Simulation summary

CoPtPd2 (space group Pmm2)
functional: HSEsol
calculated electronic band gap: 0.00 eV

orthorhombic Ge2Si3 (space group Imma, no. 74)
functional: r2SCAN0
calculated electronic band gap: 1.75 eV

trigonal ZnGeSb (space group P-3m1, no. 164)
functional: vdW-DF2
calculated electronic band gap: 0.00 eV

monoclinic Y2Mn2Ga2B (space group C2/m, no. 12), -1% (100) biaxial strain
functional: HISS
remark: doubtful: it relaxed to a cell whose proportions differ from the given one's by over 8%
calculated electronic band gap: 0.00 eV